Calculated properties

SiO₂(101) (α-cristobalite, single SiOH: 4.9 nm⁻²), O atom (in a molecule with no bond to the surface; bonded to H and C; accepting 2 H bonds from O, donating an H bond to O) of intact adsorbed tBuOH, surface concentration Γ = 0.61 nm⁻²
functional: HSE06 ΔSCF on r2SCAN+rVV10 geometries
remark: its lab check passed, but had no case like this
O 1s binding energy (referenced to the vacuum level of the adsorbate-free surface, calibrated to one measured line): 538.44 eV
O 1s binding energy shift relative to the substrate peak: 0.49 eV

(1̄11) facet of monoclinic HfO₂ hydroxylated to 2.3 terminal and 2.3 bridging OH sites per nm², band of the bend of OH bonded to Hf (one mode per cell) at the reacting site before the step O-H* + InMe3 → O-InMe2* + CH4, simulation cell of 1.3 nm²
functional: DFT-PBEsol
remark: such values missed their lab check in r2SCAN+rVV10
harmonic frequency: 685 1/cm